Simulation summary

According to r²SCAN+rVV10, orthorhombic CdBeS2 (space group P212121, #19) has a volume per atom of 20 Å³/atom. According to DFT (r2SCAN), monoclinic KVN2 (space group C2/c, #15) has a K0 of 41 GPa. At the DFT (r2SCAN) level, the trigonal Li24MgZn7P4 (0001) surface (space group P3m1, #156) shows an adsorption energy of intact N2 (r²SCAN) of -0.80 eV. According to HSE06 (on a learned potential's structures, which DFT didn't relax again where its forces were small, with any size correction from that potential's own relaxations, and in HSE06's lattice), rhombohedral V3(BO3)2 (space group R-3, #148) has a HSE06-calculated migration energy Em of Cu_i along the easiest route of 0.46 eV. At the DFT (r2SCAN) level, tetragonal TiW2Au (space group P4/nmm, #129) (spin polarization neglected) shows a formation energy of -0.2 eV/atom. According to the study of a defect in HSE06 (with r²SCAN+rVV10's lattice and size correction), the point defect F_O in tetragonal SeO2 (space group I4/m, #87) has a dopant donor level below the CBM (HSE06) of 2.59 eV, a HSE06 defect acceptor level above the VBM of 2.91 eV and a deepest defect transition level measured from the nearer of the VBM and CBM (HSE06) of 2.59 eV. According to r²SCAN+U, the monoclinic Na2FeAlO4 (1 1 0) surface (space group Pc, #7) (remark: may be polar) has a specific surface energy of 1.2 J/m². At the DFT (r2SCAN) level, rhombohedral HfWC2 (space group R3m, #160) shows a K0 of 312 GPa. At the r²SCAN+rVV10 level, BaSr3Te2Se2 (space group P4/nmm) shows a K0 of 39 GPa. At the r²SCAN+rVV10 level, trigonal ZnI2 (space group P-3m1, #164) shows a crystallographic density Dx of 5.55 g/cm3, an energy relative to the most stable decomposition products of 98 meV atom⁻¹ and a cohesive energy of the solid of 2.10 eV/atom. Experimentally, it has a density of 4.7 g/cm³ (CdI2 type) and a cohesive energy of 132 kcal/mol (CdI2 type). At the DFT (r2SCAN) level, Mg3Zn2O5 (space group I4/mmm) shows a volume per atom of 9 Å³/atom. At the DFT (r2SCAN) level, cubic PtZnSi (space group F-43m, #216) shows a crystallographic density Dx of 9.80 g/cm3, an energy relative to the most stable decomposition products of 59 meV atom⁻¹, a cohesive energy of the solid of 4.40 eV/atom and a density of states at the Fermi level of 0.37 per eV per atom.